rock salt yttrium bismuthide (space group #225), crystal structure from r2SCAN by HSE06 + Boltzmann transport with a constant mean free path (remark: not checked against measurements; without dispersion, so weakly bound layers or chains may lie too far apart) → transverse ordinary magnetoresistance Δρ/ρ0 (three-axis mean, B × mean free path = 100 T·nm) 1.9 %, transverse ordinary magnetoresistance Δρ/ρ0 (three-axis mean, B × mean free path = 1000 T·nm) 110 %, longitudinal orbital magnetoresistance Δρ/ρ at Bℓ = 100 T nm, averaged over three axes 0.12 %, longitudinal orbital magnetoresistance Δρ/ρ at Bℓ = 1000 T nm, averaged over three axes 1.6 %
LiRhIn2 (space group Fm-3m), r2SCAN structure by HSE06 + Boltzmann transport with a constant mean free path (remark: not checked against measurements) → transverse ordinary magnetoresistance Δρ/ρ0 (three-axis mean, B × mean free path = 100 T·nm) 0.50 %, transverse ordinary magnetoresistance Δρ/ρ0 (three-axis mean, B × mean free path = 1000 T·nm) 16 %, longitudinal orbital magnetoresistance Δρ/ρ at Bℓ = 100 T nm, averaged over three axes 0.24 %, longitudinal orbital magnetoresistance Δρ/ρ at Bℓ = 1000 T nm, averaged over three axes 9.5 %
CaPtSb (space group #62), geometry optimized at the r²SCAN level, axis convention b < a < c by r2SCAN + Boltzmann transport with a constant mean free path (remark: not checked against measurements) → transverse ordinary magnetoresistance Δρ/ρ0 (three-axis mean, B × mean free path = 100 T·nm) 2.0 %, transverse ordinary magnetoresistance Δρ/ρ0 (three-axis mean, B × mean free path = 1000 T·nm) 47 %, longitudinal orbital magnetoresistance Δρ/ρ at Bℓ = 100 T nm, averaged over three axes 0.97 %, longitudinal orbital magnetoresistance Δρ/ρ at Bℓ = 1000 T nm, averaged over three axes 22 %
Ca3Al2Si2 (space group #71), relaxed using the r2SCAN functional, a the shortest axis and c the longest by LAK + Boltzmann transport with a constant mean free path (remark: not checked against measurements) → transverse ordinary magnetoresistance Δρ/ρ0 (three-axis mean, B × mean free path = 100 T·nm) 0.52 %, transverse ordinary magnetoresistance Δρ/ρ0 (three-axis mean, B × mean free path = 1000 T·nm) 27 %, longitudinal orbital magnetoresistance Δρ/ρ at Bℓ = 100 T nm, averaged over three axes 0.29 %, longitudinal orbital magnetoresistance Δρ/ρ at Bℓ = 1000 T nm, averaged over three axes 11 %
CaPdIn2 (space group Cmcm), r2SCAN structure, axes a < c < b by PBEsol + Boltzmann transport with a constant mean free path (remark: not checked against measurements) → transverse ordinary magnetoresistance Δρ/ρ0 (three-axis mean, B × mean free path = 100 T·nm) 2.8 %, transverse ordinary magnetoresistance Δρ/ρ0 (three-axis mean, B × mean free path = 1000 T·nm) 57 %, longitudinal orbital magnetoresistance Δρ/ρ at Bℓ = 100 T nm, averaged over three axes 1.1 %, longitudinal orbital magnetoresistance Δρ/ρ at Bℓ = 1000 T nm, averaged over three axes 22 %
LaPt (space group #63), r²SCAN geometry, a < c < b setting by HSE06 + Boltzmann transport with a constant mean free path (remark: not checked against measurements) → transverse ordinary magnetoresistance Δρ/ρ0 (three-axis mean, B × mean free path = 100 T·nm) 1.3 %, transverse ordinary magnetoresistance Δρ/ρ0 (three-axis mean, B × mean free path = 1000 T·nm) 29 %, longitudinal orbital magnetoresistance Δρ/ρ at Bℓ = 100 T nm, averaged over three axes 0.63 %, longitudinal orbital magnetoresistance Δρ/ρ at Bℓ = 1000 T nm, averaged over three axes 16 %
Nb4CuSi (space group #124), crystal structure from r2SCAN by PBEsol + Boltzmann transport with a constant mean free path (remark: not checked against measurements) → transverse ordinary magnetoresistance Δρ/ρ0 (three-axis mean, B × mean free path = 100 T·nm) 3.9 %, transverse ordinary magnetoresistance Δρ/ρ0 (three-axis mean, B × mean free path = 1000 T·nm) 69 %, longitudinal orbital magnetoresistance Δρ/ρ at Bℓ = 100 T nm, averaged over three axes 1.5 %, longitudinal orbital magnetoresistance Δρ/ρ at Bℓ = 1000 T nm, averaged over three axes 21 %
BaAg2Ge2 (space group #139), crystal structure from r2SCAN by r2SCAN + Boltzmann transport with a constant mean free path (remark: not checked against measurements) → transverse ordinary magnetoresistance Δρ/ρ0 (three-axis mean, B × mean free path = 100 T·nm) 0.68 %, transverse ordinary magnetoresistance Δρ/ρ0 (three-axis mean, B × mean free path = 1000 T·nm) 25 %, longitudinal orbital magnetoresistance Δρ/ρ at Bℓ = 100 T nm, averaged over three axes 0.28 %, longitudinal orbital magnetoresistance Δρ/ρ at Bℓ = 1000 T nm, averaged over three axes 10 %
Hf3AlN (space group Cmcm), r2SCAN structure, axes a < c < b by LAK + Boltzmann transport with a constant mean free path (remark: not checked against measurements) → transverse ordinary magnetoresistance Δρ/ρ0 (three-axis mean, B × mean free path = 100 T·nm) 2.0 %, transverse ordinary magnetoresistance Δρ/ρ0 (three-axis mean, B × mean free path = 1000 T·nm) 56 %, longitudinal orbital magnetoresistance Δρ/ρ at Bℓ = 100 T nm, averaged over three axes 0.77 %, longitudinal orbital magnetoresistance Δρ/ρ at Bℓ = 1000 T nm, averaged over three axes 17 %
LiMgAuSn (space group #216), crystal structure from r2SCAN by LAK + Boltzmann transport with a constant mean free path (remark: not checked against measurements; the lattice has imaginary phonons at 295 K in one or more functionals) → transverse ordinary magnetoresistance Δρ/ρ0 (three-axis mean, B × mean free path = 100 T·nm) 2.2 %, transverse ordinary magnetoresistance Δρ/ρ0 (three-axis mean, B × mean free path = 1000 T·nm) 74 %, longitudinal orbital magnetoresistance Δρ/ρ at Bℓ = 100 T nm, averaged over three axes 1.8 %, longitudinal orbital magnetoresistance Δρ/ρ at Bℓ = 1000 T nm, averaged over three axes 27 %
fluorite-type lanthanum dihydride (space group #225), crystal structure from r2SCAN by PBEsol + Boltzmann transport with a constant mean free path (remark: not checked against measurements) → transverse ordinary magnetoresistance Δρ/ρ0 (three-axis mean, B × mean free path = 100 T·nm) 0.12 %, transverse ordinary magnetoresistance Δρ/ρ0 (three-axis mean, B × mean free path = 1000 T·nm) 9.0 %, longitudinal orbital magnetoresistance Δρ/ρ at Bℓ = 100 T nm, averaged over three axes 0.030 %, longitudinal orbital magnetoresistance Δρ/ρ at Bℓ = 1000 T nm, averaged over three axes 2.1 %
Zr3Al3C5 (space group #194), crystal structure from r2SCAN by PBEsol + Boltzmann transport with a constant mean free path (remark: not checked against measurements) → transverse ordinary magnetoresistance Δρ/ρ0 (three-axis mean, B × mean free path = 100 T·nm) 0.77 %, transverse ordinary magnetoresistance Δρ/ρ0 (three-axis mean, B × mean free path = 1000 T·nm) 46 %, longitudinal orbital magnetoresistance Δρ/ρ at Bℓ = 100 T nm, averaged over three axes 0.024 %, longitudinal orbital magnetoresistance Δρ/ρ at Bℓ = 1000 T nm, averaged over three axes 0.84 %